Pb4Se3Te (100) surface [#44], t_film = 6.2 Å by PBEsol => surface energy 0.16 J/m2
Ag6SiGeTe8 [Pm] by PBEsol => volume 29.6 Å³/atom
In3Ga5Se4S4 [#6] by rVV10 => bulk modulus 30 GPa
C14 Nb2Ni3Si by HSE06 => density of states within about 0.4 eV of the Fermi level 0.939 states/eV per atom
ScGa2AlN4 [#65] by PBEsol => calculated widest gap near the Fermi level 0.384 eV, calculated gap between filled and empty levels 0.384 eV
BeZnTe2 [#156] by PBEsol+D3(BJ) => calculated band gap 1.65 eV
CaO4Cl2 [#68] by LDA => mean electron mass 0.76 m_e
BaO6Cl2 [Fdd2], (010) surface, 10.0 Å film by SevenNet-0 (machine-learned potential) => surface energy 0.20 J/m2
NaTlSbCl6 [#149], neutral native Tl interstitial (Tl_i), 27-atom host supercell, chemical potentials taken from the elemental phases by LDA (remark: doubtful: it includes the strain energy of another functional's geometry) => defect formation energy -2.40 eV
Hf2NbC3 (001) surface [#139], t_film = 13.6 Å by HSE06 => calculated band gap 0.00 eV
Ba2RaAl3Si3H3 [#146] by HLE17 => hole mass (harmonic mean over directions) 1.050 m_e, median energy of the optical transitions 3.275 eV
Ba2PN3 (110) surface [#63], t_film = 16.4 Å by PBEsol => electron affinity 1.58 eV